DFT results

monoclinic CsCrP2Te7 in C2, No. 5 was studied in DFT-PBE, where its energy of formation equals -0.1 eV/atom.
Within DFT-PBE, PbZnTe2 in P3m1 is found to have an energy of formation of -0.3 eV/atom.